First-principles data

melt-quenched amorphous InGaZnO₄ (quench rate 270 K/ps), O atom (bonded to 1 In and 2 Ga; 2.29 Å from the defect) at an O vacancy (charge +2; the missing O was bonded to 2 In and 1 Ga; nearest metals Ga at 2.1 Å, In at 2.4 Å, In at 2.8 Å, Ga at 3.5 Å and In at 3.8 Å) by HSE06 on r2SCAN geometries (remark: such values missed their lab check; a learned potential made the glass; includes a lasting rearrangement of the glass) -> C_Q(¹⁷O) 6.22 MHz